{"formula": "monoclinic ordered Hf₀.₂Ti₀.₈Se₂", "sg": "C2/m, No. 12", "xc": "r2SCAN+D4", "V/N [Å3/atom]": 23.0}
{"formula": "spinel manganous ferrite", "sg": "Fd-3m, No. 227", "xc": "r2SCAN+U", "modulus of rigidity (G) [GPa]": 65, "modulus of elasticity [GPa]": 173}
{"formula": "monoclinic Hg₃SeS₂", "sg": "Cc, No. 9", "xc": "r2SCAN", "bulk modulus [GPa]": 55}
{"formula": "Mg2SCl2", "sg": "P-3m1", "xc": "DD-r2SCANH", "calculated energy gap [eV]": 6.66}
{"formula": "orthorhombic CrVNb", "sg": "Imma, No. 74", "xc": "r2SCAN", "modulus of rigidity (G) [GPa]": 83, "modulus of elasticity [GPa]": 218}
{"formula": "monoclinic Zn₂CaF₆", "sg": "C2/m, No. 12", "xc": "r2SCAN", "crystallographic density D_x [g/cm³]": 3.88, "E_hull (compound itself excluded from the hull) [meV/atom]": 37, "E_coh [eV/atom]": 4.25}
{"formula": "monoclinic Al₂Sr₃As₄", "sg": "C2/c, No. 15", "xc": "r2SCAN+rVV10", "a-axis lattice thermal conductivity at 300 K (r2SCAN, phonon BTE) [W/m·K]": 2.15, "b-axis κ_l at T = 300 K obtained by solving the BTE with the r²SCAN functional [W/m·K]": 2.23, "lattice thermal conductivity along [001] at 300 K obtained by solving the BTE with r2SCAN force constants [W/m·K]": 1.74, "κ-weighted median phonon MFP (r2SCAN, BTE, 300 K) [nm]": 34.9, "directionally averaged lattice thermal conductivity κ_l at 300 K for a monoisotopic composition (Peierls–Boltzmann equation, r2SCAN) [W/m·K]": 2.04, "τ_4ph⁻¹/τ_tot⁻¹ for heat-carrying modes (r2SCAN-BTE, T = 300 K) [%]": 9.0}
{"formula": "trigonal HfScN", "sg": "P3m1, No. 156", "xc": "r2SCAN", "V/N [Å3/atom]": 15.7}
{"formula": "CuMg2AlSe4", "sg": "I-4", "xc": "HSE06", "calculated smallest valence-to-conduction band separation at the same k-point [eV]": 2.76}
{"formula": "orthorhombic PtLa₄Se₃", "sg": "Cmmm, No. 65", "xc": "r2SCAN+rVV10", "crystallographic density D_x [g/cm³]": 7.26, "E_hull (compound itself excluded from the hull) [meV/atom]": 26, "E_coh [eV/atom]": 5.88, "DOS at E_F [per eV per atom]": 0.59}
{"formula": "monoclinic Mn₄SrO₈", "sg": "C2/m, No. 12", "xc": "r2SCAN", "crystallographic density D_x [g/cm³]": 4.05, "E_hull (compound itself excluded from the hull) [meV/atom]": 31, "E_coh [eV/atom]": 5.12}
{"formula": "orthorhombic Ti₂SrO₅", "sg": "Cmcm, No. 63", "xc": "r2SCAN", "crystallographic density D_x [g/cm³]": 4.48, "E_hull (compound itself excluded from the hull) [meV/atom]": 65, "E_coh [eV/atom]": 6.51}
{"formula": "erbium gallium garnet (Ga₅Er₃O₁₂)", "xc": "HSE06+D3", "remark": "4f levels left out", "calculated smallest valence-to-conduction band separation at the same k-point [eV]": 5.47, "calculated band gap including spin-orbit coupling [eV]": 5.46}
{"formula": "monoclinic Y₅Se₇", "sg": "C2/m, No. 12", "xc": "r2SCAN+rVV10", "lowest plasma energy ħω_p over all polarisations [eV]": 0.93, "middle principal plasma frequency normalised by the highest": 0.47, "planar-surface α_s [%]": 76, "luminous transmittance in daylight (10 nm film) [%]": 85, "−ε′/ε″ (633 nm)": 0.00, "633 nm reflectivity [%]": 17}
{"formula": "tetragonal In₃ZnSc₄", "sg": "P4/mmm, No. 123", "xc": "r2SCAN", "bulk modulus [GPa]": 74}
{"formula": "rhombohedral Y₄SbSe₃", "sg": "R-3m, No. 166", "xc": "r2SCAN", "crystallographic density D_x [g/cm³]": 5.85, "E_hull (compound itself excluded from the hull) [meV/atom]": 13, "E_coh [eV/atom]": 5.18, "DOS at E_F [per eV per atom]": 0.45}